Calculated properties

| compound | case | functional | remark | result |
|---|---|---|---|---|
| gaseous MgCp(NEt2) | name: (cyclopentadienyl)(diethylamido)magnesium | G0W0@ωB97X-D3(BJ)//ωB97X-D3(BJ) | not checked against measurements | vertical ionization energy from occupied level 20 (counted from the HOMO, degenerate levels as one) 24.2 eV; vertical ionization energy from occupied level 21 (counted from the HOMO, degenerate levels as one) 26.5 eV; vertical ionization energy from occupied level 22 (counted from the HOMO, degenerate levels as one) 27.0 eV |
| gaseous Ga(acac) | name: (acetylacetonato)gallium | G0W0@ωB97X-D3(BJ)//ωB97X-D3(BJ) | not checked against measurements | vertical ionization energy from occupied level 20 (counted from the HOMO, degenerate levels as one) 25.3 eV; vertical ionization energy from occupied level 21 (counted from the HOMO, degenerate levels as one) 31.6 eV |
| gaseous Si(OH)(OEt)3 | name: triethoxy(hydroxy)silane | G0W0@ωB97X-D3(BJ)//ωB97X-D3(BJ) | not checked against measurements | vertical ionization energy from occupied level 20 (counted from the HOMO, degenerate levels as one) 20.5 eV; vertical ionization energy from occupied level 21 (counted from the HOMO, degenerate levels as one) 21.0 eV; vertical ionization energy from occupied level 22 (counted from the HOMO, degenerate levels as one) 24.1 eV; vertical ionization energy from occupied level 23 (counted from the HOMO, degenerate levels as one) 30.9 eV; vertical ionization energy from occupied level 24 (counted from the HOMO, degenerate levels as one) 31.9 eV |